Calculated properties

formula & space group & system & theory & remark & result \\
\hline
m-HfO$_2$ & - & aluminum–tantalum complex ($\mathrm{Al_{Hf}}$–$\mathrm{Ta_{Hf}}$), net charge 0 e & r²SCAN & - & Bader charge of O (one atom 3.1 Å from the defect's centre, the lower in value of 2 sorts there) -1.38 e; Bader charge of O (one atom 3.1 Å from the defect's centre, the higher in value of 2 sorts there) -1.27 e; Bader charge of Hf (one atom 3.1 Å from the defect's centre) 2.66 e; Bader charge of O (one atom 3.2 Å from the defect's centre) -1.32 e; Bader charge of O (one atom 3.7 Å from the defect's centre) -1.40 e; Bader charge of O (one atom 3.8 Å from the defect's centre) -1.33 e \\
Cl substituting for Al at the Σ5 (310)[001] symmetric tilt grain boundary in θ-CuAl2 & - & 1.1 solute atoms per nm² & r2SCAN + Landauer transport & this method missed its lab check on pure metals' clean boundaries; may include another fault beside the boundary; may not be converged & specific resistance added to the clean boundary's 0.193 fΩ m²; specific resistance 0.695 fΩ m²; mean electron reflection probability 39.2 %; Landauer conductance per area 0.5635 ×10¹⁵ S/m² \\
initial complex formed between Ta(NH$_2$)$_2$Cl$_3$ and NH$_3$ in the gas phase before protolytic cleavage to Ta(NH$_2$)$_3$Cl$_2$ and HCl & - & calculated as a singlet & ωB97X-D3(BJ) & - & entropy at 298 K and 1 bar relative to the separated reactants -145.3 J/(mol K); total Hirshfeld charge on the first reactant's atoms -0.25 e \\
rutile GeO$_2$ & P4$_2$/mnm, #136 & aluminum–vacancy complex ($\mathrm{Al_{Ge}}$–$\mathrm{V_{O}}$), charge 0, spin 1/2, about C2v symmetry, nucleus: O with 3 Ge at 1.88 to 1.91 Å, 3.28 Å from the atom with the most spin, mean of 4 alike & r2SCAN on HSE06 geometries & this charge is never the stable one; in a test radical the isotropic part was over 25% off the all-electron value & isotropic ¹⁷O hyperfine coupling a -6.90 MHz; axial ¹⁷O hyperfine coupling b (A∥ = a + 2b) -1.36 MHz \\
gaseous AlMe(NCO) & - & name: (isocyanato)(methyl)aluminium & G0W0@ωB97X-D3(BJ)//ωB97X-D3(BJ) & not checked against measurements & binding energy of occupied level 7 (counted from the highest, with levels of like energy grouped) 16.8 eV; binding energy of occupied level 8 (counted from the highest, with levels of like energy grouped) 18.1 eV; binding energy of occupied level 9 (counted from the highest, with levels of like energy grouped) 22.4 eV; binding energy of occupied level 10 (counted from the highest, with levels of like energy grouped) 28.5 eV; binding energy of occupied level 11 (counted from the highest, with levels of like energy grouped) 33.6 eV \\
non-crystalline Ga-Zn oxide of metal composition Ga:Zn = 5:1 & - & Ga atom (bonded to 4 O; 3.14 Å from the defect) at an O vacancy (charge 0; the missing O was bonded to 3 Ga; nearest metals Ga at 1.5 Å, Ga at 1.7 Å, Ga at 2.4 Å, Ga at 3.1 Å and Ga at 3.4 Å) & HSE06 on r2SCAN geometries & such values missed their lab check; a learned potential made the glass & quadrupole coupling C_Q of ⁷¹Ga 17.8 MHz \\
vapor-phase exchange reaction of RuCl2(CO)3 with SiH3N(CH3)2 yielding Ru(N(CH3)2)Cl(CO)3 and SiH3Cl & - & - & collision-limit rate theory on CCSD(T)//ωB97X-D3(BJ) & not checked against measurements; no saddle was found, and the real rate may be far lower; the pair may be trapped as a complex & log10 of an upper bound on the rate constant in cm³ molecule⁻¹ s⁻¹ (100 °C, high-pressure limit) -9.5; log10 of an upper bound on the rate constant in cm³ molecule⁻¹ s⁻¹ (200 °C, high-pressure limit) -9.5; log10 of an upper bound on the rate constant in cm³ molecule⁻¹ s⁻¹ (300 °C, high-pressure limit) -9.5; log10 of an upper bound on the rate constant in cm³ molecule⁻¹ s⁻¹ (400 °C, high-pressure limit) -9.6 \\
gas-phase dissociative ionization e⁻ + AlMe2(acac) → AlMe2⁺ + acac + 2 e⁻ & - & acac: acetylacetonato & CCSD(T)//ωB97X-D3(BJ) & not checked against measurements & thermochemical threshold energy at 0 K 12.12 eV \\
TiSi$_2$ & Cmcm, #63 & iridium diffusing interstitially, axes a < c < b & r²SCAN & not checked against measurements & migration barrier (within the (010) plane) 3.31 eV; upper bound on the migration barrier (in all three dimensions) 4.54 eV; solution energy at the highest saddle (against bulk Ir) 3.88 eV \\
TaC & Fm-3m, #225 & vacancy-mediated beryllium diffusion, occupying the C lattice site, associated with a missing C atom & r²SCAN & not checked against measurements; activation energies built on it missed their lab check & migration barrier (in all three dimensions) 2.87 eV; top of the highest hop in which the guest moves (above the lowest guest-vacancy pair) 2.87 eV \\
wurtzite AlN & P63mc & Y on Al's site next to a vacancy of Al, charge -1, spin 1, about Cs symmetry, nucleus: Al with 4 N at 1.78 to 1.92 Å, 3.14 Å from the atom with the most spin, mean of 2 alike & r2SCAN on HSE06 geometries & the isotropic part lacks core polarization & isotropic ²⁷Al hyperfine coupling a -3.96 MHz; axial ²⁷Al hyperfine coupling b (A∥ = a + 2b) 0.38 MHz \\
decomposition of surface-bound CH$_3$OH to surface-bound CH$_3$O and H on Ru(0001) with 5.9 coadsorbed CO per nm² & - & 1.02 nm² surface supercell & harmonic transition-state theory on r2SCAN+rVV10//rev-vdW-DF2 & the same calculation in rev-vdW-DF2 missed its lab check on clean surfaces' barriers & log10 of the forward rate constant in s⁻¹ (200 °C) 4.2; log10 of the forward rate constant in s⁻¹ (300 °C) 5.7; log10 of the forward rate constant in s⁻¹ (400 °C) 6.8; log10 of the backward rate constant in s⁻¹ (300 °C, per site at unit coverages) 0.2 \\
Ru$_2$Al$_3$ & I4/mmm, #139 & carbon diffusing interstitially & r2SCAN+rVV10 on rescaled r2SCAN geometries & not checked against measurements & migration barrier for diffusion along [001] (without zero-point energy) 1.98 eV; migration barrier for diffusion along [001] (with zero-point energy from r2SCAN) 1.96 eV \\
amorphous InGaZnO4 of low density (4.75 g/cm³) & - & Ga atom (bonded to 4 O; 3.05 Å from the defect) at an O vacancy with one H 4.1 Å away (charge +1; as H on metal; the missing O was bonded to 2 Ga and 1 Zn; the metals nearest to the vacant site are Zn at 2.0 Å, Ga at 2.5 Å, Ga at 3.3 Å, In at 3.6 Å and In at 3.7 Å) & r²SCAN & not checked against measurements; a learned potential made the glass; includes a lasting rearrangement of the glass; without the cell's charged background, about 0.2 eV higher per unit of positive charge; with the core hole its sign may differ & initial-state Ga 1s binding-energy shift (relative to its element's mean in the defect-free film) 0.03 eV; initial-state Ga 1s binding-energy shift (relative to the same atom without the defect) -0.35 eV \\
non-crystalline Ga-Zn oxide of metal composition Ga:Zn = 2:1 & - & O atom (bonded to 1 Ga and 2 Zn; 2.89 Å from the defect) at an O vacancy (charge +2; the missing O was bonded to 3 Ga; nearest metals Ga at 2.7 Å, Ga at 2.7 Å, Ga at 3.3 Å, Zn at 3.3 Å and Ga at 3.3 Å) & r²SCAN & not checked against measurements; a learned potential made the glass; without the cell's charged background, about 0.2 eV higher per unit of positive charge; with the core hole its sign may differ & initial-state O 1s binding-energy shift (relative to its element's mean in the defect-free film) -0.53 eV; initial-state O 1s binding-energy shift (relative to the same atom without the defect) -0.27 eV \\
non-crystalline Ga-Zn oxide of metal composition Ga:Zn = 1:5 & - & O atom (neighbours Ga at 1.84 Å (which has 4 O), Zn at 1.99 Å (5 O), Zn at 1.99 Å (4 O), Zn at 2.11 Å (5 O)), quenched structure 3, no defects, broadening of 1 eV, energy axis shifted so the ZnO peak matches experiment & r2SCAN with half a core hole & such values missed their lab check; a learned potential made the glass & onset of the O K-edge absorption (where the cross-section reaches 0.25 Mb) 532.47 eV; centroid of the O K-edge absorption (over 528 to 548 eV) 539.16 eV; peak energy of the O K-edge absorption (1st of 3 peaks) 534.9 eV; peak energy of the O K-edge absorption (2nd of 3 peaks) 537.3 eV; peak energy of the O K-edge absorption (3rd of 3 peaks) 540.8 eV \\